Calculated properties

compound  symmetry  case  functional  remark  result
monoclinic ZrO₂  -  Pt_Zr, N↑ − N↓ equivalent to 2 μB at q = +2 and 1 μB at q = +1  DD-r²SCAN  the same atoms are lower as another defect; such values missed their lab check  ΔE_rel at q = +2, initial geometry q = +1 0.74 eV; SHR in charge state +2, from the geometry of charge state +1 15; effective mode energy in charge state +2, one-dimensional +2/+1 configuration coordinate 41 meV; ΔE_rel at q = +1, initial geometry q = +2 0.86 eV; SHR in charge state +1, from the geometry of charge state +2 18; effective mode energy in charge state +1, one-dimensional +2/+1 configuration coordinate 40 meV
C  Fd-3m  Pt on C's site, charge -1, spin 3/2, about Td symmetry  hybrid DFT (HSE06)  -  total spin population on the C atoms 2.09 electrons; total spin population on the Pt atoms 0.91 electrons
otherwise adsorbate-free AlN(10-10) surface  -  reaction SiH4(g) + NH2* → NH(SiH3)* + H2(g) (exchange with a surface group; the two bonds swap partners) at a surface Al atom, neighbouring N site occupied by H, cell area 1.23 nm²  r²SCAN+rVV10  -  change in the pre-reaction adsorption energy on including ZPE 0.15 eV
Si dangling bond back-bonded to three O atoms near the interface of SiO₂ on Si₀.₇₅Ge₀.₂₅(110) strained to Si  -  4.3 Å into the amorphous SiO2 from interface 2, total charge 0, reaction: Si-H → bare Si + H on a nearby anion  hybrid DFT (HSE06)  one path at one site in one model; this method missed its lab check  ΔE‡ (forward) 3.77 eV
titanium at the coincidence-lattice interface between Ir(111) and the N-terminated (000-1) face of wurtzite-structure AlN  -  0.77 nm² of interface per solute atom, surface cell ratio 4:3, relative rotation 30°, residual AlN strain 1% / 1%  DFT (r2SCAN)  not checked against measurements; an idealized interface, with no sites tried inside the AlN  minimum segregation energy over all sites, relative to a substitutional site in bulk Ir (negative if bound) -0.40 eV
the reaction Mo((CH3)3CN)2Cl* + Al(CH3)3Cl* → Mo((CH3)3CN)2(CH3)Cl* + Al(CH3)2Cl* on Mo(110)  -  -  r²SCAN+rVV10//rev-vdW-DF2  this method puts whole depositions too far uphill; a pose with a barely broken bond is lower; a ligand is bound by another atom than usual  ΔE_rxn (species adsorbed separately) -1.24 eV
amorphous ternary oxide containing indium and gallium in a mole ratio of 1 to 2  -  In atom (bonded to 4 O and 1 H; to 5 O without the defect; 1.87 Å from the defect) at interstitial H (charge -1; as H on metal; nearest metals Ga at 1.6 Å, In at 1.9 Å, Ga at 2.9 Å, Ga at 3.3 Å and In at 3.6 Å)  LAK on r²SCAN geometries  such values missed their lab check, which had only other elements; a learned potential made the glass; usually not the lowest form at this charge  ¹¹⁵In NMR quadrupolar coupling parameter C_Q 208 MHz
amorphous GeO2  -  one triplet O2 molecule  PBE0-D3(BJ) on r²SCAN+rVV10 geometries  not checked against measurements; a learned potential made the glass; the search can miss sites where the gas takes an electron or reacts; in some cells the barrier is only a lower bound for its path  gas permeation barrier, taken as the maximum insertion energy along the easiest path through the glass with respect to the free gas (median of 5 supercells) 0.62 eV; median Ea for diffusion (highest transition state on the easiest route through the glass vs. the most stable site, n = 5 cells) 0.82 eV
GaSb  -  Si_Sb, lowest-energy structure taken separately for each charge  hybrid DFT (HSE06)  not checked against measurements  ΔV_rel (q = -1, EF = EV) -16.1 Å3; Ω_rel for q = -1 with EF at the conduction-band minimum -40.6 Å3; dE_f/dε_∥ ((001) biaxial strain, tension positive, charge state -1, EF = E_VBM) 62 meV/%; strain sensitivity of the charged-state formation energy at the VBM, q = -1, uniaxial tensile stress along [110], signed per unit tensile strain 30 meV/%
zinc-blende CdTe  F-43m  As on Te's site next to interstitial H, charge 0, atom: As with 1 H at 1.54 Å and 3 Cd at 2.62 Å, part of the defect  r²SCAN ΔSCF  such values missed their lab check  As 3d core-level shift with respect to As_Te in the -1 charge state 1.10 eV; As 3d BE shift due to initial-state effects, relative to the As-on-Te defect at q = -1 0.84 eV; As 3d XPS shift due to final-state effects (referenced to arsenic substituting for tellurium in the -1 charge state) 0.26 eV
gaseous PbMe  -  name: methyllead  binary-encounter-Bethe (BEB) theory on G0W0 levels//ωB97X-D3(BJ)  not checked against measurements; too low, as an outer core shell is left out  total electron-impact ionization cross section at 50 eV 8.84 Å²; total electron-impact ionization cross section at 70 eV 8.57 Å²; total electron-impact ionization cross section at 100 eV 7.76 Å²; total electron-impact ionization cross section at 200 eV 5.59 Å²; total electron-impact ionization cross section at 500 eV 3.06 Å²; total electron-impact ionization cross section at 1000 eV 1.80 Å²
α-quartz SiO₂(0001) with 9.7 geminal silanol groups/nm², dosed with 5.6 HCl/nm²  -  one impact of a neutral 25 eV Ar atom, incident along the normal, on a line that passes 1.41 Å from Cl 2.6 Å above the top and 1.92 Å from H 2.7 Å above the top, slab at 0 K, at the moment of the greatest force on the projectile  PBEsol on r²SCAN geometries  not checked against measurements; one trajectory, not a mean  potential energy with respect to the substrate at rest and the projectile at infinite separation 5.35 eV